formula & space group & system & theory & remark & result \\
\hline
zinc-blende gallium monoarsenide & F$\bar{4}$3m & arsenic interstitial, charge 0, spin 1/2, about Cs symmetry, nucleus: As with 1 As at 2.38 Å and 3 Ga at 2.38 to 2.59 Å, part of the defect, 2.38 Å from the atom with the most spin & r2SCAN on HSE06 geometries & - & ⁷⁵As nuclear quadrupole coupling constant -123 MHz; integrated spin magnetization in the atom's Voronoi volume 0.229 electrons \\
α-quartz silicon(IV) oxide & - & complex of an arsenic-for-silicon substitution and a phosphorus-for-silicon substitution, charge +1, spin 1/2, about C1 symmetry, nucleus: As with 4 O at 1.72 to 2.01 Å, part of the defect and with the most spin & HSE06 & this charge is never the stable one & ⁷⁵As nuclear quadrupole coupling constant -103 MHz; quadrupolar asymmetry parameter η$_Q$ 0.17; integrated spin magnetization in the atom's Voronoi volume 0.388 electrons; s contribution to the site's PAW-sphere spin magnetisation 0.184 electrons; p-orbital spin population in the atom's PAW sphere 0.100 electrons; atomic d spin population ρ$_d$ (PAW sphere) 0.007 electrons \\
monoclinic zirconium(IV) oxide & P2$_1$/c & arsenic-for-zirconium substitution, charge 0, spin 1/2, about C1 symmetry, nucleus: As with 4 O at 1.78 to 2.15 Å, part of the defect and with the most spin & PBEsol on HSE06 geometries & this charge is never the stable one & ⁷⁵As nuclear quadrupole coupling constant -72.8 MHz; integrated spin magnetization in the atom's Voronoi volume 0.309 electrons \\
monoclinic hafnium(IV) oxide & - & arsenic-for-hafnium substitution, charge 0, spin 1/2, about C1 symmetry, nucleus: As with 3 O at 1.79 to 1.81 Å, part of the defect and with the most spin & DD-PBE0 on HSE06 geometries & this charge is never the stable one & ⁷⁵As nuclear quadrupole coupling constant -82.7 MHz; integrated spin magnetization in the atom's Voronoi volume 0.337 electrons \\
elemental silicon-I & - & complex of arsenic at a substitutional site and zinc at a substitutional site, charge +1, spin 1, about C3v symmetry, nucleus: As with 3 Si at 2.39 Å and 1 Zn at 2.44 Å, part of the defect, 2.44 Å from the atom with the most spin & r2SCAN on HSE06 geometries & the ground state is unsure; probably depends on the cell's size & ⁷⁵As nuclear quadrupole coupling constant -103 MHz; integrated spin magnetization in the atom's Voronoi volume 0.009 electrons \\
alpha-Al2O3 & R-3c & As on O's site, charge 0, spin 1/2, about C2 symmetry, nucleus: As with 4 Al at 2.15 to 2.28 Å, part of the defect and with the most spin & r2SCAN on HSE06 geometries & - & ⁷⁵As nuclear quadrupole coupling constant 347 MHz; integrated spin magnetization in the atom's Voronoi volume 0.590 electrons \\
wurtzite gallium mononitride & P6$_3$mc & arsenic-for-nitrogen substitution, charge +1, spin 1/2, about C1 symmetry, nucleus: As with 4 Ga at 2.28 to 2.36 Å, part of the defect and with the most spin & r2SCAN on HSE06 geometries & - & ⁷⁵As nuclear quadrupole coupling constant 188 MHz; integrated spin magnetization in the atom's Voronoi volume 0.322 electrons \\